| compound | space group | functional | bulk modulus B_0 [GPa] |
|---|---|---|---|
| FeIrP₂Sr | I4̄m2 | MACE-MPA-0 (machine-learned potential) | 84 |
| O₁₂Sb₆W | R3̄ | MACE-MPA-0 (machine-learned potential) | 19 |